Task: estimate the r2SCAN result for CsCl-structured RuSi(110) with a thin Al2O3 capping layer made by melt-quenching (layer of 52 atoms per nm², mean of 2 samples, 96 Å² surface cell) (remark: a learned potential made the layer).
Answer: d_Ru-Al (mean, added atom–substrate bonds) 2.73 Å, d_Ru-O (mean, added atom–substrate bonds) 2.31 Å, d_Si-Al (mean, added atom–substrate bonds) 2.71 Å and d_Si-O (mean, added atom–substrate bonds) 1.75 Å